Simulation summary

formula  symmetry  system  functional  remark  semilocal electron affinity χ = E_vac − EC [eV]  ionisation energy I at the semilocal level [eV]
SrGeTeO6  P312, no. 149  (0001) facet  DFT (r2SCAN)  about 2.9 eV more on a face of like energy  0.70  4.81
CaFe2O4-type strontium yttrium oxide  -  (001) facet  DFT (r2SCAN)  -  1.32  5.61
Na5TlF8  I-4  (100) surface  r2SCAN+rVV10  from the mean of two faces 0.6 eV apart  3.73  7.65
scheelite-type calcium molybdate  -  (001) facet  r2SCAN+rVV10  -  4.01  7.78